First-principles data

Formula	Symmetry	Case	Theory	Remark	Result
RhPt4	I4/m	(110) surface, 13.1 Å film	r2SCAN	-	average DOS within approximately ±0.2 eV of the Fermi level 1.685 states/eV per atom
InAlSe2	R3m	Se_Al⁰ defect, 28-atom supercell, referenced to the pure elements	WC	doubtful: it includes the strain energy of another functional's geometry	E_f 3.27 eV
Mn2Ga2Si	-	slab cut parallel to the (0001) plane, ≈10-Å-thick layer with the outermost Ga substituted by Pb, indices in the ordered crystal's lattice basis	PBEsol	-	avg. NN distance r_NN 2.486 Å; separation of the outermost nuclei along the surface normal 9.841 Å; shortest interatomic distance between a substituted site and the remainder of the film 2.975 Å
Y6MoSb2	P-62m	-	r2SCAN	-	unit-cell parameter a 8.187 Å; lattice constant c 4.357 Å; mass density 5.732 g cm⁻³; avg. NN distance r_NN 3.100 Å; shortest interatomic distance 2.930 Å
orthorhombic La2CoO4	-	Va_O⁰ defect (6-fold site), 28-atom supercell	r2SCAN	doubtful: a label or description may not fit the structure that was computed	avg. 1NN radial relaxation around the defect (+ outward, − inward) -0.173 Å
LiCaAs	Pnma	(001) slab, 15.7 Å thick film	r2SCAN	-	electron affinity 1.57 eV
Nb2W2Mo3	C2/m	(001) slab, 21.1 Å thick film	SG4	doubtful: it includes the strain energy of another functional's geometry	specific surface energy 3.72 J/m2
Ta2Nb5N7	P-6m2	-	HSE06	-	computed HOMO-LUMO energy gap ΔE_HL 0.000 eV